We ran PET-OMat-S (machine-learned potential) on a neutral O vacancy defect (Vac_O) in rutile-type iridium oxide (supercell size: 24 atoms, chemical potential limit: Ir-rich) and found that its defect formation enthalpy ΔH_f is 2.24 eV.
We ran r²SCAN on a neutral In vacancy in RuIn2 [Fddd] (24-atom cell, In-rich) (remark: doubtful: it includes the strain energy of another functional's geometry) and found that its defect formation enthalpy ΔH_f is 1.45 eV.
When a neutral Li interstitial (Liᵢ) in ordered In₀.₇₅Ga₀.₂₅P₀.₁₂₅As₀.₈₇₅ [Pm] (32-atom simulation cell, with respect to the elemental phases) is calculated with vdW-DF2 (remark: doubtful: it includes the strain energy of another functional's geometry), the defect formation enthalpy ΔH_f is 0.24 eV.
We ran PBE+D2 on a neutral H interstitial (Hᵢ) in silicon (Si) (32-atom simulation cell, with respect to the elemental phases) (remark: doubtful: it includes the strain energy of another functional's geometry) and found that its defect formation enthalpy ΔH_f is 1.39 eV.
When neutral antisite Zn on the Mg sublattice (Zn_Mg) in Mg₂ZnO₃ (magnesium zinc oxide) [P3̄m1] (24-atom simulation cell, with respect to the elemental phases) is calculated with GGA-PBEsol, the defect formation enthalpy ΔH_f is 2.86 eV.
When neutral antisite Te on the Se sublattice (Te_Se) (site 1 of 2) in a sheet of MoSeTe (36-atom simulation cell, with respect to the elemental phases) is calculated with GGA-PBEsol, the defect formation enthalpy ΔH_f is 0.45 eV.
When a neutral O interstitial in ZnAl2S4 [Fd-3m] (28-atom cell, from the pure elements) is calculated with MACE-MPA-0 (machine-learned potential), the defect formation enthalpy ΔH_f is -0.70 eV.
We ran DFT-LDA on a neutral F interstitial in HfZrGe2O8 [C2] (24-atom cell, from the pure elements) (remark: doubtful: it includes the strain energy of another functional's geometry) and found that its defect formation enthalpy ΔH_f is 0.72 eV.
When a neutral In vacancy (site 1 of 2) in In2Ga3AlAs6 [Pm] (24-atom cell, from the pure elements) is calculated with GGA-PBEsol (remark: doubtful), the defect formation enthalpy ΔH_f is 2.97 eV.
We ran MACE-MPA-0 (machine-learned potential) on a neutral As vacancy defect (Vac_As) (site 4 of 4) in ordered AlP₀.₂₅As₀.₇₅ [Cm] (32-atom simulation cell, with respect to the elemental phases) and found that its defect formation enthalpy ΔH_f is 3.43 eV.
We ran r²SCAN on neutral interstitial C (Cᵢ) in VTaNbC₃ (vanadium tantalum niobium carbide) [P3m1] (24-atom simulation cell, with respect to the elemental phases) and found that its defect formation enthalpy ΔH_f is 3.63 eV.
We ran DFT-LDA on neutral antisite Al on the Cu sublattice (Al_Cu) in Ti₂CuAl intermetallic [Pmmm] (32-atom simulation cell, with respect to the elemental phases) (remark: doubtful: it includes the strain energy of another functional's geometry) and found that its defect formation enthalpy ΔH_f is -0.78 eV.